Task: estimate the r²SCAN result for Cr3Ge (space group Pm-3n).
Answer: mean formation energy of a set of vacancies 1.09 eV

Q: What does r²SCAN give for ScNi2Ga (space group Fm-3m)?
A: The mean formation energy of a set of vacancies is 0.00 eV.

Task: estimate the r²SCAN result for Ti4Fe4Si7 (space group I4/mmm, No. 139).
Answer: mean formation energy of a set of vacancies 1.56 eV

Q: What does r²SCAN give for TiCo5 (space group Cmmm, No. 65)?
A: The mean formation energy of a set of vacancies is 1.59 eV.